1. interstitial H in amorphous In-Ga-Zn-O with an In:Ga:Zn atomic ratio of 4:2:3, charge -1, as a hydroxyl whose O is bonded to In at 2.24 Å, In at 2.26 Å, In at 2.32 Å, with the next O 1.78 Å from H: DFT (r2SCAN) (remark: a learned potential made the glass; this method's wavenumbers just missed their lab check) harmonic O–H stretch wavenumber 3355 1/cm, d(O–H) 0.984 Å, Bader charge of the hydrogen atom 0.59 e
2. Al3Nb [I4/mmm], 0.2 at.% excess Nb, D022 structure: PBEsol + transition-state theory with r2SCAN vibrations (remark: the same calculation in r2SCAN missed its lab check on diffusion in compounds; leaves out a mechanism that could be faster; a lower path may exist) diffusion activation energy Q of Nb in the c direction at 300 °C (net atomic transport, not tracer) 2.77 eV, log₁₀ of the c-axis Nb diffusivity for net mass transport (not the tracer diffusivity) in cm²/s at 100 °C -41.2, log₁₀ of the c-axis Nb diffusivity for net mass transport (not the tracer diffusivity) in cm²/s at 300 °C -28.1, log₁₀ of the c-axis Nb diffusivity for net mass transport (not the tracer diffusivity) in cm²/s at 400 °C -24.5
3. amorphous InGaZnO4 of low density (4.75 g/cm³), O atom (bonded to 2 In and 1 Ga; 3.98 Å from the defect) at an O vacancy (charge +2; the missing O was bonded to 1 In, 1 Ga and 1 Zn; nearest metals In at 2.4 Å, Zn at 2.5 Å, Ga at 3.0 Å, Ga at 3.4 Å and Zn at 3.8 Å): DFT (r2SCAN) (remark: not checked against measurements; a learned potential made the glass; includes a lasting rearrangement of the glass; without the cell's charged background, about 0.2 eV higher per unit of positive charge; with the core hole its sign may differ) initial-state O 1s binding energy relative to the average for oxygen in the defect-free film -0.21 eV, initial-state O 1s core-level shift (CLS) from the same atom's binding energy in the pristine structure -0.42 eV
4. HfI4 adsorbed on bare monoclinic WO3(001), coverage 0.92 per nm², intact: r2SCAN+rVV10 net Bader charge of the adsorbate 0.24 e, ΔE_vac on adsorption 0.22 eV
5. t-HfO2 (110) slab in vacuum (P42/nmc, 2 cation layers), indexed on a 3.6 × 3.6 × 5.2 Å cell, with 2 × (O replaced by 2 F) on each face per 26 Å² cell: PBEsol on r2SCAN+rVV10 geometries (remark: not checked against measurements; the film left that phase as it relaxed, and what it became depends on the search; the bare film was held to its symmetry) ΔE per O → 2 F exchange vs. the bare slab (HF in, H2O out, negative if favorable) -3.399 eV
6. gas-phase fragmentation of RuFCl3⁺ to Cl⁺ and neutral RuFCl2: ωB97M-V//ωB97X-D3(BJ) (remark: not checked against measurements) dissociation energy D_0 5.17 eV
7. a shorted capacitor of polar (Pca21) HfO2 (001) between Ti-ended TiN(111) electrodes, 4 cation planes thick, rock-salt TiN strained to fit the film, abrupt single-domain model, polarization counted from cubic fluorite, at the interface that the polarization points away from: r2SCAN+rVV10 (remark: not checked against measurements) height of the first electrode layer above the film's outermost cations 2.77 Å, first-layer buckling of the electrode 0.14 Å, σ_Bader (electrode half next to the interface) 6.31 e/nm², average net charge on the film's outermost oxygen atoms from Bader analysis -1.40 e, maximum height of the film's O atoms above its outermost cation plane 1.67 Å
8. TiN [Fm-3m], interstitial Mo atom: DFT (r2SCAN) net Bader charge of molybdenum 0.70 e, local magnetic moment on Mo 0.0 μB, trace of the relaxation volume tensor 25.2 Å3, shortest Mo-N interatomic distance 1.95 Å, shortest Mo-Ti interatomic distance 2.09 Å
9. a-As2Se3, reaction As-As + H2O → As-OH + H-As of one molecule with one As-As bond, at one 2.55 Å bond picked as typical, with the attacked As bonded to 2 Se and 1 As, and the leaving As to 2 Se and 1 As at angles of 101° and 103° to the bond: PBE0-D3(BJ) on r2SCAN+rVV10 geometries (remark: a learned potential made the glass) calculated E_g (Γ point, unreacted cell without the molecule) 2.53 eV, calculated supercell band gap at Γ with the unreacted molecule nearby 2.51 eV
10. gaseous Sb(SiH3)2, name: bis(silyl)antimony: r2SCAN-D4//ωB97X-D3(BJ) (remark: not checked against measurements) vertical ionization energy 8.34 eV, IP_ad 8.13 eV, VEA 1.85 eV, electron affinity E(optimized neutral) − E(optimized anion) 2.03 eV, anion vertical electron detachment energy (VEDE) 2.16 eV
11. pair of neutral Tc atoms in vacuum, lowest electronic state found, relative to the separate atoms: scalar-relativistic r2SCAN (remark: not checked against measurements; r2SCAN's free Tc atom has a configuration that isn't the lowest in CCSD(T)) interaction energy at a separation of 1.6 Å 1.927 eV, interaction energy at a separation of 1.8 Å -2.525 eV, interaction energy at a separation of 2 Å -2.914 eV
12. Pca2₁ ZrO2 with 3.12% Sn on the cation sites, stress-free, one quasi-random Zr31SnO64 cell, single domain, axis 1 the long one and 3 along the polarization as counted from fluorite: hybrid DFT (HSE06) (remark: not checked against measurements) piezoelectric strain constant d33 -2.1 pm/V, piezoelectric strain constant d31 -6.3 pm/V, piezoelectric strain constant d32 -2.4 pm/V, piezoelectric strain constant d15 -5.2 pm/V, piezoelectric strain constant d24 6.6 pm/V, film piezoelectric modulus d33,f under substrate clamping, along c -4.28 pm/V
13. Co [Fm-3m], interstitial O atom, 108-site supercell: DFT (r2SCAN) net Bader charge of oxygen -1.16 e, shortest O-Co interatomic distance 1.93 Å, CN(O) 6, trace of the relaxation volume tensor 9.8 Å3, average principal value of the force-dipole tensor 12.8 eV
14. amorphous InGaZnO_x (In/Ga/Zn molar ratio 2/1/2), Zn atom (bonded to 4 O; 3.59 Å from the defect) at an O vacancy holding one H (charge +1; as H on metal; the missing O was bonded to 3 In and 1 Ga; nearest metals Ga at 1.9 Å, In at 2.2 Å, In at 2.4 Å, In at 2.5 Å and Ga at 3.4 Å): HSE06 on r2SCAN geometries (remark: such values missed their lab check; a learned potential made the glass) ⁶⁷Zn quadrupolar coupling constant C_Q 23.8 MHz
15. O vacancy near the interface of monoclinic HfO2(001) on amorphous SiO2, 5.9 Å into the monoclinic HfO2 from interface 1, total charge +1, reaction: H in the O vacancy → the vacancy + H on a nearby anion: hybrid DFT (HSE06) (remark: one path at one site in one model; not checked against measurements) ΔE‡ (forward) 2.88 eV, reverse activation energy 0.04 eV, energy of reaction (final minus initial state) 2.84 eV
16. CH3C(C)CH* → CH3C(C)C* + H* on Ru(10-15): r2SCAN+rVV10//rev-vdW-DF2 (remark: the same calculation in rev-vdW-DF2 missed its lab check) activation barrier relative to the adsorbed reactant 1.34 eV